First-principles data

formula, method, remark, 0 K thermochemical threshold energy [eV]
the gas-phase ion-pair formation e⁻ + MoCl4(NH2) → MoCl3(NH2)⁺ + Cl⁻ + e⁻, r2SCAN-D4//ωB97X-D3(BJ), not checked against measurements, 6.96